Calculated properties

With r²SCAN ΔSCF, we obtain for a substitutional Ge impurity at the Ga site next to a substitutional Al impurity at the Ga site in monoclinic Ga2O3 (charge +1, on the Ga site with 6 O at 1.94 to 2.07 Å and the Ga site with 4 O at 1.84 to 1.87 Å, atom: Ge with 4 O at 1.77 to 1.78 Å, part of the defect) (remark: such values missed their lab check) a Ge 2p binding energy minus that of germanium substituting for gallium in charge state +1 of 0.00 eV, an initial-state component of the Ge 2p XPS chemical shift, referenced to germanium substituting for gallium in the +1 charge state of -0.02 eV and a core-hole screening contribution to the Ge 2p binding-energy shift with respect to substitutional Ge_Ga with charge +1 of 0.02 eV.
Calculations on a Ge atom (bonded to 2 Si at 2.40 to 2.65 Å and 2 Ge at 2.45 to 2.51 Å; 2.1 Å from the defect's centre; 4.6 Å into the Si0.5Ge0.5 from the interface) at a Ge vacancy (charge -2; 3.5 Å into the Si0.5Ge0.5 from the interface) in a stack of coherent Si0.5Ge0.5/Si(001) heterostructure with Si0.5Ge0.5 strained to the substrate with HSE06 ΔSCF (remark: atoms' shifts narrowly missed their lab check; one small model of the interface) yield a defect-induced shift in the Ge 2p binding energy of the same atom of -0.87 eV.
Calculations on a Ge atom (bonded to 3 Si at 2.40 to 2.55 Å; 2.0 Å from the defect's centre; 7.3 Å into the Si0.75Ge0.25 from the interface) at a Ge vacancy (charge 0; 6.3 Å into the Si0.75Ge0.25 from the interface) in a stack of SiO2 on Si0.75Ge0.25(001) strained to Si with PBEsol ΔSCF on HSE06 geometries (remark: atoms' shifts narrowly missed their lab check; one small model of the interface; the alloy is an ordered stand-in; not converged with the cell's size) yield a Ge 2p CLS vs. the mean BE in the defect-free Si0.75Ge0.25 interior of -0.33 eV and an initial-state contribution to the Ge 2p core-level shift relative to the mean line position inside defect-free Si0.75Ge0.25 of -0.03 eV.
With PBEsol ΔSCF on r²SCAN geometries, we obtain for the O vacancy next to a substitutional Sb impurity at the Ge site in tetragonal GeO2 (charge +1, atom: Ge with 5 O at 1.80 to 1.90 Å, 2.1 Å from the defect) (remark: such values missed their lab check) a Ge 2p BE shift vs. pristine crystal of 0.32 eV.
Calculations on a substitutional Nb impurity at the Si site in zinc-blende Si0.5Ge0.5 (an ordered alloy, charge +1, atom: Ge with 3 Si at 2.47 Å and 1 Nb at 2.82 Å, 2.8 Å from the defect) with HSE06 ΔSCF on r²SCAN geometries (remark: such values missed their lab check; one k-point can split like atoms by about 0.3 eV) yield a Ge 2p BE shift vs. pristine crystal of 0.12 eV.
Calculations on a substitutional N impurity at the O site next to a substitutional Ge impurity at the Y site in C-type Y2O3 (charge -2, on the Y site with 6 O at 2.28 Å, atom: Ge with 1 N at 1.86 Å and 2 O at 2.23 to 2.40 Å, part of the defect) with PBEsol ΔSCF on r²SCAN geometries (remark: such values missed their lab check) yield a Ge 2p binding energy minus that of germanium substituting for yttrium in charge state +1 of -2.49 eV.
With r²SCAN ΔSCF on HSE06 geometries, we obtain for a Ge atom (bonded to 2 Si at 2.36 to 2.37 Å and 2 Ge at 2.39 to 2.42 Å; 2.7 Å from the defect's centre; 7.8 Å into the Si0.5Ge0.5 from the interface) at interstitial H (charge -1; 7.9 Å into the Si0.5Ge0.5 from the interface) in a stack of Si0.5Ge0.5(001)/SiO2 heterostructure with the Si0.5Ge0.5 epitaxially strained to Si (remark: atoms' shifts narrowly missed their lab check; one small model of the interface; the alloy is an ordered stand-in) a defect-induced shift in the Ge 2p binding energy of the same atom of -0.47 eV.